HISS predicts that the (010) surface of Pb3S2Te [C2/c] (13.0 Å film) has an EA of 3.61 eV.

SOGGA gives a neutral Pt vacancy (site 2 of 4) in Ca2Pt7CuP3 [I-4m2] (26-atom cell) an electronic density of states near the Fermi level (within about 0.4 eV) of 0.465 states/eV per atom.